Calculated properties

We ran HISS on Ba2 Ga1 Zn3 (#25) and found that its atomic volume is 29.1 Å³ per atom. When copper(I) tetracyanoborate (CuBC₄N₄) (#215) is calculated with ωB97X (remark: doubtful: the cell isn't fully relaxed), the calculated electronic band gap is 9.85 eV. When Li5 Na1 Po2 Te1 (#44) is calculated with DFT-PBEsol, the longitudinal sound velocity v_l (polycrystalline) is 3.095 km/s, the transverse wave speed c_T in a polycrystalline solid is 1.783 km/s and the Debye temperature from elastic wave velocities is 200.6 K. When CdAs2 (I4122) (+0.8% uniaxial strain along [001]) is calculated with DFT-HSE06, the avg. transverse strain ε_T is -0.292 %. We ran DFT (LDA) on Cu1 Mn1 Ni2 (#15) (remark: not the ground state) and found that its net magnetization is 1.05 μB per atom. We ran DFT-r2SCAN on Sn2GeSi5 (P3m1) (+0.8% biaxial strain in the (0001) plane) (remark: without LO-TO splitting) and found that its top zone-centre optical mode is 458 cm⁻¹. We ran DFT-r2SCAN on Li1 Sc1 Se2 (#160) and found that its ρ is 3.828 g/cm³, its mean nearest-neighbour distance is 2.573 Å, its a is 3.875 Å, its lattice parameter c is 21.00 Å and its Li-site bond length averaged over the 4 nearest neighbours is 2.610 Å. We ran BEEF-vdW on Bi1 O6 Sb1 Sr2 (#148) and found that its ΔE_f is -2.13 eV/atom.